Computed values

Within GGA-PBE, a 2D sheet of SnGeTe4 is found to have a work function of 4.94 eV.